Calculated properties

At the DFT (r2SCAN) level, MgGa6Sn2 (No. 12) shows a ratio of absorption cross-section to particle volume for a small sphere suspended in water at wavelengths of 400 to 700 nm of 4.3 μm²/μm³ and a ratio of absorption cross-section to particle volume for a small sphere suspended in water at wavelengths of 700 to 1350 nm of 1.1 μm²/μm³.
According to DFT (r2SCAN), La4RuPd3 (Pmm2) has a ratio of absorption cross-section to particle volume for a small sphere suspended in water at wavelengths of 400 to 700 nm of 16 μm²/μm³ and a ratio of absorption cross-section to particle volume for a small sphere suspended in water at wavelengths of 700 to 1350 nm of 5.7 μm²/μm³.
At the DFT (r2SCAN) level, Mg2Pt3In2 (No. 166) shows a ratio of absorption cross-section to particle volume for a small sphere suspended in water at wavelengths of 400 to 700 nm of 22 μm²/μm³ and a ratio of absorption cross-section to particle volume for a small sphere suspended in water at wavelengths of 700 to 1350 nm of 3.5 μm²/μm³.
According to DFT (r2SCAN), hexagonal Ni3N has a ratio of absorption cross-section to particle volume for a small sphere suspended in water at wavelengths of 400 to 700 nm of 15 μm²/μm³ and a ratio of absorption cross-section to particle volume for a small sphere suspended in water at wavelengths of 700 to 1350 nm of 5.0 μm²/μm³.
At the DFT (r2SCAN) level, Hf (No. 194) shows a ratio of absorption cross-section to particle volume for a small sphere suspended in water at wavelengths of 400 to 700 nm of 17 μm²/μm³ and a ratio of absorption cross-section to particle volume for a small sphere suspended in water at wavelengths of 700 to 1350 nm of 5.3 μm²/μm³.
According to DFT (r2SCAN), EuZn2P2 (No. 164) has a ratio of absorption cross-section to particle volume for a small sphere suspended in water at wavelengths of 400 to 700 nm of 5.6 μm²/μm³ and a ratio of absorption cross-section to particle volume for a small sphere suspended in water at wavelengths of 700 to 1350 nm of 2.7 μm²/μm³.
At the DFT (r2SCAN) level, NiSb2 (No. 58) shows a ratio of absorption cross-section to particle volume for a small sphere suspended in water at wavelengths of 400 to 700 nm of 9.7 μm²/μm³ and a ratio of absorption cross-section to particle volume for a small sphere suspended in water at wavelengths of 700 to 1350 nm of 3.8 μm²/μm³.
According to DFT (r2SCAN), MgAg2Au (No. 123) has a ratio of absorption cross-section to particle volume for a small sphere suspended in water at wavelengths of 400 to 700 nm of 31 μm²/μm³ and a ratio of absorption cross-section to particle volume for a small sphere suspended in water at wavelengths of 700 to 1350 nm of 1.7 μm²/μm³.
According to r2SCAN+rVV10, Zr2InBi2 (P4/mbm) has a ratio of absorption cross-section to particle volume for a small sphere suspended in water at wavelengths of 400 to 700 nm of 11 μm²/μm³ and a ratio of absorption cross-section to particle volume for a small sphere suspended in water at wavelengths of 700 to 1350 nm of 4.4 μm²/μm³.
According to DFT (r2SCAN), YHfCu (I4/mmm) has a ratio of absorption cross-section to particle volume for a small sphere suspended in water at wavelengths of 400 to 700 nm of 18 μm²/μm³ and a ratio of absorption cross-section to particle volume for a small sphere suspended in water at wavelengths of 700 to 1350 nm of 5.3 μm²/μm³.
According to DFT (r2SCAN), ScPdPtCu (No. 216) has a ratio of absorption cross-section to particle volume for a small sphere suspended in water at wavelengths of 400 to 700 nm of 19 μm²/μm³ and a ratio of absorption cross-section to particle volume for a small sphere suspended in water at wavelengths of 700 to 1350 nm of 6.4 μm²/μm³.
According to DFT (r2SCAN), Ag6S2F (No. 12) has a ratio of absorption cross-section to particle volume for a small sphere suspended in water at wavelengths of 400 to 700 nm of 12 μm²/μm³ and a ratio of absorption cross-section to particle volume for a small sphere suspended in water at wavelengths of 700 to 1350 nm of 4.8 μm²/μm³.
At the DFT (r2SCAN) level, V13Mo3 (No. 38) shows a ratio of absorption cross-section to particle volume for a small sphere suspended in water at wavelengths of 400 to 700 nm of 11 μm²/μm³ and a ratio of absorption cross-section to particle volume for a small sphere suspended in water at wavelengths of 700 to 1350 nm of 4.7 μm²/μm³.
According to DFT (r2SCAN), CaScAl4 (No. 216) has a ratio of absorption cross-section to particle volume for a small sphere suspended in water at wavelengths of 400 to 700 nm of 12 μm²/μm³ and a ratio of absorption cross-section to particle volume for a small sphere suspended in water at wavelengths of 700 to 1350 nm of 6.1 μm²/μm³.
According to DFT (r2SCAN), Ba4Al3Ge5 (No. 187) has a ratio of absorption cross-section to particle volume for a small sphere suspended in water at wavelengths of 400 to 700 nm of 14 μm²/μm³ and a ratio of absorption cross-section to particle volume for a small sphere suspended in water at wavelengths of 700 to 1350 nm of 9.3 μm²/μm³.
According to DFT (r2SCAN), La2FeAgN (No. 123) has a ratio of absorption cross-section to particle volume for a small sphere suspended in water at wavelengths of 400 to 700 nm of 22 μm²/μm³ and a ratio of absorption cross-section to particle volume for a small sphere suspended in water at wavelengths of 700 to 1350 nm of 8.6 μm²/μm³.
According to DFT (r2SCAN), orthorhombic Ba2YCu3O7 has a ratio of absorption cross-section to particle volume for a small sphere suspended in water at wavelengths of 400 to 700 nm of 21 μm²/μm³ and a ratio of absorption cross-section to particle volume for a small sphere suspended in water at wavelengths of 700 to 1350 nm of 13 μm²/μm³.
At the DFT (r2SCAN) level, RuIr5Ga6 (Immm) shows a ratio of absorption cross-section to particle volume for a small sphere suspended in water at wavelengths of 400 to 700 nm of 14 μm²/μm³ and a ratio of absorption cross-section to particle volume for a small sphere suspended in water at wavelengths of 700 to 1350 nm of 6.8 μm²/μm³.
At the DFT (r2SCAN) level, CaAg6Sn2 (No. 123) shows a ratio of absorption cross-section to particle volume for a small sphere suspended in water at wavelengths of 400 to 700 nm of 20 μm²/μm³ and a ratio of absorption cross-section to particle volume for a small sphere suspended in water at wavelengths of 700 to 1350 nm of 6.6 μm²/μm³.
At the DFT (r2SCAN) level, ordered Sr0.5Ca0.5AlSi (No. 164) shows a ratio of absorption cross-section to particle volume for a small sphere suspended in water at wavelengths of 400 to 700 nm of 11 μm²/μm³ and a ratio of absorption cross-section to particle volume for a small sphere suspended in water at wavelengths of 700 to 1350 nm of 13 μm²/μm³.
At the DFT (r2SCAN) level, LaPd2ZnAl (No. 119) shows a ratio of absorption cross-section to particle volume for a small sphere suspended in water at wavelengths of 400 to 700 nm of 26 μm²/μm³ and a ratio of absorption cross-section to particle volume for a small sphere suspended in water at wavelengths of 700 to 1350 nm of 3.8 μm²/μm³.
According to DFT (r2SCAN), Ca6Ga2NF (No. 225) has a ratio of absorption cross-section to particle volume for a small sphere suspended in water at wavelengths of 400 to 700 nm of 13 μm²/μm³ and a ratio of absorption cross-section to particle volume for a small sphere suspended in water at wavelengths of 700 to 1350 nm of 16 μm²/μm³.
At the DFT (r2SCAN) level, Cu2ZnAl (No. 123) shows a ratio of absorption cross-section to particle volume for a small sphere suspended in water at wavelengths of 400 to 700 nm of 11 μm²/μm³ and a ratio of absorption cross-section to particle volume for a small sphere suspended in water at wavelengths of 700 to 1350 nm of 6.9 μm²/μm³.
At the DFT (r2SCAN) level, Ag4ZnGa2 (Immm) shows a ratio of absorption cross-section to particle volume for a small sphere suspended in water at wavelengths of 400 to 700 nm of 12 μm²/μm³ and a ratio of absorption cross-section to particle volume for a small sphere suspended in water at wavelengths of 700 to 1350 nm of 2.1 μm²/μm³.
According to DFT (r2SCAN), Ti2VAg (No. 123) has a ratio of absorption cross-section to particle volume for a small sphere suspended in water at wavelengths of 400 to 700 nm of 12 μm²/μm³ and a ratio of absorption cross-section to particle volume for a small sphere suspended in water at wavelengths of 700 to 1350 nm of 4.9 μm²/μm³.
According to DFT (r2SCAN), VMnPd2 (No. 123) has a ratio of absorption cross-section to particle volume for a small sphere suspended in water at wavelengths of 400 to 700 nm of 9.8 μm²/μm³ and a ratio of absorption cross-section to particle volume for a small sphere suspended in water at wavelengths of 700 to 1350 nm of 4.3 μm²/μm³.
According to DFT (r2SCAN), Ti5WSn2 (No. 139) has a ratio of absorption cross-section to particle volume for a small sphere suspended in water at wavelengths of 400 to 700 nm of 11 μm²/μm³ and a ratio of absorption cross-section to particle volume for a small sphere suspended in water at wavelengths of 700 to 1350 nm of 4.7 μm²/μm³.
At the DFT (r2SCAN) level, YMg2ZnSn2 (No. 26) shows a ratio of absorption cross-section to particle volume for a small sphere suspended in water at wavelengths of 400 to 700 nm of 10 μm²/μm³ and a ratio of absorption cross-section to particle volume for a small sphere suspended in water at wavelengths of 700 to 1350 nm of 4.0 μm²/μm³.
At the DFT (r2SCAN) level, LaCu9Ag2 (No. 166) shows a ratio of absorption cross-section to particle volume for a small sphere suspended in water at wavelengths of 400 to 700 nm of 19 μm²/μm³ and a ratio of absorption cross-section to particle volume for a small sphere suspended in water at wavelengths of 700 to 1350 nm of 4.0 μm²/μm³.
At the r2SCAN+rVV10 level, Nb2PtTe6 (No. 12) shows a ratio of absorption cross-section to particle volume for a small sphere suspended in water at wavelengths of 400 to 700 nm of 11 μm²/μm³ and a ratio of absorption cross-section to particle volume for a small sphere suspended in water at wavelengths of 700 to 1350 nm of 3.5 μm²/μm³.
According to DFT (r2SCAN), BaPd2P2 (No. 123) has a ratio of absorption cross-section to particle volume for a small sphere suspended in water at wavelengths of 400 to 700 nm of 22 μm²/μm³ and a ratio of absorption cross-section to particle volume for a small sphere suspended in water at wavelengths of 700 to 1350 nm of 14 μm²/μm³.
According to DFT (r2SCAN), TiNiCu (No. 62) has a ratio of absorption cross-section to particle volume for a small sphere suspended in water at wavelengths of 400 to 700 nm of 8.3 μm²/μm³ and a ratio of absorption cross-section to particle volume for a small sphere suspended in water at wavelengths of 700 to 1350 nm of 4.0 μm²/μm³.